We ran r²SCAN on the (111) face of intermetallic HfZnAl2 (space group P4/mmm) and found that its work function is 4.52 eV. We ran r²SCAN on Zn2Si2SbAs3 (space group C2) and found that its volume is 22.9 Å³/atom.